According to r2SCAN+rVV10, Zn(0001) on SiO2(001) (α-cristobalite structure) (remark: this method failed a lab check: a work of adhesion's change between two substrates) has an ideal work of separation (W_sep) of 0.18 J m-2, a work of adhesion (lesser of the work of separation and twice the metal surface energy) of 0.18 J m-2 and a contact angle θ of 138 °.